gaseous TeH(vinyl), name: hydrido(vinyl)tellurium
functional: r²SCAN-D4//ωB97X-D3(BJ)
remark: not checked against measurements; the ion is at best metastable
adiabatic electron affinity: -0.08 eV
vertical detachment energy of the anion: 1.31 eV